At the LAK level, neutral Ru on the Ir site in Ir1 O4 Ru1 (Cmmm, #65) (24-atom supercell, elemental reference states) (remark: doubtful: it includes the strain energy of another functional's geometry) shows a formation energy of -0.92 eV. At the PBEsol level, a neutral Cu interstitial in Al1 F6 Rb3 (I4/m, #87) (30-atom supercell, elemental reference states) shows a formation energy of 4.57 eV. According to PBEsol, neutral P on the Al site (next to 2 As and 2 P) in Al4 As2 P1 Sb1 (Amm2, #38) (32-atom supercell, elemental reference states) has a formation energy of 2.62 eV. According to GAM, neutral Zn on the Y site (next to 6 Ga and 1 Zn) in Ga3 Y4 Zn1 (Pmm2, #25) (32-atom supercell, elemental reference states) (remark: doubtful: it includes the strain energy of another functional's geometry) has a formation energy of 1.73 eV. At the r2SCAN+SOC level, a neutral Ti monovacancy in Pd4 Ti3 (R-3, #148) (supercell of 28 atoms, under palladium-rich conditions) shows a formation energy of 0.24 eV. At the PET-MAD-S 1.6 (machine-learned potential) level, neutral Sc on the Sr site in In3 Sc2 Sr1 (P4/mmm, #123) (24-atom supercell, elemental reference states) shows a formation energy of 0.48 eV. According to PBEsol, neutral Ni on the Pt site in Ni2 Pd1 Pt1 Si2 (P4mm, #99) (24-atom supercell, elemental reference states) has a formation energy of 0.69 eV. According to HSE06, a neutral B interstitial in Ba2 Ga1 In3 Mg4 (P-4m2, #115) (30-atom supercell, elemental reference states) (remark: doubtful: it includes the strain energy of another functional's geometry) has a formation energy of 1.56 eV. According to PBEsol, a neutral Au vacancy (next to 8 Au and 4 V) in VAu6Ag (P4/mmm) (32-atom cell, from the pure elements) has a formation energy of 1.11 eV. At the PBEsol level, a neutral As monovacancy (site 2 of 2) in As3 S1 Sn4 (Cmmm, #65) (32-atom supercell, elemental reference states) shows a formation energy of 0.73 eV. At the HSE06 level, a neutral Cd vacancy (site 3 of 3) in Pb4Cd3SnSe8 (Pm) (32-atom cell, from the pure elements) (remark: doubtful: it includes the strain energy of another functional's geometry) shows a formation energy of 1.51 eV. At the r2SCAN level, a neutral O monovacancy (next to 4 Cd and 1 Sn) in Cd4 Hf1 O8 Sn1 (P2/m, #10) (28-atom supercell, elemental reference states) shows a formation energy of 3.95 eV. According to HSE06, a neutral Ag monovacancy (next to 8 Ag and 4 Au) in Ag2 Au1 (I4_1/amd, #141) (supercell of 24 atoms, under silver-rich conditions) (remark: doubtful: it includes the strain energy of another functional's geometry) has a formation energy of 0.80 eV. At the r2SCAN level, a neutral Ir monovacancy in Ir1 Rh1 Ta1 (P6_3/mmc, #194) (36-atom supercell, elemental reference states) shows a formation energy of 2.53 eV. According to MACE-MPA-0 (machine-learned potential), a neutral O monovacancy in In3 O2 Ti9 (P-3m1, #164) (28-atom supercell, elemental reference states) has a formation energy of 5.62 eV. At the vdW-DF3-opt2 level, a neutral H interstitial in In3 Mg2 Rh1 (Pmma, #51) (24-atom supercell, elemental reference states) (remark: doubtful: it includes the strain energy of another functional's geometry) shows a formation energy of 1.05 eV. According to r2SCAN, neutral Ru on the Fe site in Fe3 Ru1 Ta2 (P6_3/mmc, #194) (36-atom supercell, elemental reference states) has a formation energy of -0.23 eV. At the HSE06 level, a neutral H interstitial in Ge1 Hf4 Sn1 (P4/mcc, #124) (24-atom supercell, elemental reference states) (remark: doubtful: it includes the strain energy of another functional's geometry) shows a formation energy of -0.97 eV. According to HSE06, a neutral Pt monovacancy (next to 2 Si) in Pt5 Si2 Y2 (P4/mmm, #123) (36-atom supercell, elemental reference states) (remark: doubtful: it includes the strain energy of another functional's geometry) has a formation energy of 2.06 eV. According to HSE06+D3(BJ), a neutral Hf vacancy (site 3 of 3) in Hf3S4Te2 (P3m1) (36-atom cell, from the pure elements) (remark: doubtful: it includes the strain energy of another functional's geometry) has a formation energy of 5.27 eV. According to PET-OMat-S (machine-learned potential), a neutral Al monovacancy (site 1 of 6) in Al12 Nb1 Ti1 W2 (Pmmm, #47) (32-atom supercell, elemental reference states) has a formation energy of 1.19 eV. According to HSE06, a neutral Pd monovacancy in F6 Pd1 Sr1 (R-3, #148) (32-atom supercell, elemental reference states) has a formation energy of 11.16 eV. At the PET-OMat-S (machine-learned potential) level, a neutral As monovacancy (next to 1 Al and 3 In) in Al1 As3 In2 (P2_1, #4) (48-atom supercell, elemental reference states) shows a formation energy of 2.39 eV. At the HSE06+D3(BJ) level, a neutral W vacancy (site 3 of 3) in NbW3S5Se3 (P3m1) (36-atom cell, from the pure elements) (remark: doubtful: it includes the strain energy of another functional's geometry) shows a formation energy of 6.39 eV.